When a P vacancy near the interface between Al2O3 and In-terminated InP(001) (depth 2.0 Å into InP from interface 1 (top cation-terminated InP(001)/Al2O3 interface), bonded to 4 In) is calculated with HISS (remark: one site in one model; includes a wider rearrangement of the stack; a charge may be bound only by the small cell; the same calculation in HSE06 missed its lab check), the transition level above valence band of InP (+1/0) is 1.42 eV.